Formula & Case & Functional & Remark & ε(+1/0) − E$_{VBM}$, 4H-SiC [eV] \\
\hline
C on Si's site near the interface of SiO2 on 4H-SiC(1-100) & 0.3 Å into the amorphous SiO2 from interface 1, at a site bonded to 1 C + 3 O & TASK & one site in one model; one charge is only metastable; the same calculation in HSE06 missed its lab check & -0.70 \\